| Formula | Symmetry | Case | Method | Remark | net spin moment [μB per atom] |
|---|---|---|---|---|---|
| CuMoFe2Pt4 | P4/mmm | +1.5% biaxial (001) strain at constant perpendicular cell length | TM | - | 0.88 |
| CoMo2Ru3 | P-6m2 | in the unit cell of WMo2Ru3 | TASK | - | 0.40 |
| KReBr6 | R-3 | under biaxial strain of -3% in the (0001) plane | LDA | - | 0.25 |
| Fe2TlTe3 | Cmcm | parallel spins | r²SCAN | - | 0.96 |
| CoPt2Pd2 | I4/mmm | - | r²SCAN | - | 0.75 |
| Ru2CoSi | F-43m | in the unit cell of Fe2CoSi | HSE06 | - | 1.07 |
| Fe3CoPd2Ni6 | P4mm | under biaxial strain of +1% in the (110) plane | HSE06 | - | 1.45 |
| TaMn2In | P4/mmm | ferromagnetic configuration | LDA | - | 0.51 |
| 1T-Li2NiO2 | - | up-up-down spin configuration | PBEsol | - | 0.13 |
| CsNpAgS3 | Cmcm | - | vdW-DF2 | - | 0.50 |
| NaLi2MoO4 | P-42c | - | PBEsol | - | 0.12 |
| Pt5Ni4Cu | P4/mmm | - | BEEF-vdW | - | 0.40 |
| MoCo2Pt | I4/mmm | at 7.5 GPa | LDA | - | 0.00 |
| Ba2CoOsO6 | P4/mmm | P4/mmm configuration, 33% heteroatomic pairs | HSE06 | - | 0.48 |
| Mn4GaGe3 | R3 | +3.6% biaxial strain in the (10-10) plane | BEEF-vdW | - | 1.01 |
| CrMoF6 | R-3 | - | v2-sregTM | - | 0.75 |
| VCu3 | Pm-3m | - | PBEsol | - | 0.74 |
| Fe9Al2Pt | P-3m1 | on the lattice of Fe9Al2In | PBEsol | - | 1.74 |
| YCoF6 | R-3 | - | r²SCAN | - | 0.50 |
| CoPd2Ni9 | I4/mmm | I4/mmm configuration, 56% heteroatomic pairs | r²SCAN | - | 0.79 |
| MoSn3Se8 | - | nanosheet | LDA | not the ground state | 0.05 |
| RbFeGaF6 | P312 | under +1.2% shear between [0001] and [1-100] | rSCAN | - | 0.44 |
| Cu2VGaO4 | P-6m2 | in the unit cell of Cu2AlGaO4 | BEEF-vdW | - | 0.25 |
| Pu2SOBr2 | P-4m2 | - | rev-vdW-DF2+U+SOC | - | 1.55 |
| NaCoRhF6 | P312 | on the lattice of AgCoRhF6 | PBEsol | - | 0.33 |
| Mn3AgAl4 | Pmmm | on the lattice of Mn3CuAl4 | PBEsol | - | 0.57 |
| CrCo2 | Cm | at p = 4 GPa | r²SCAN | doubtful | 0.55 |
| BaCdMnZn2As2O2 | I4mm | - | PBEsol | - | 0.51 |
| NbCo2 | P6_3/mmc | under biaxial strain of -0.8% in the (0001) plane | PBEsol | doubtful | 0.14 |
| Ti2FeCo | P4/mmm | - | SCAN | - | 0.25 |
| MnFe3 | P4/mmm | - | WC | - | 1.77 |
| Co8TiMn3Ga4 | Pm-3m | - | PBEsol | - | 0.82 |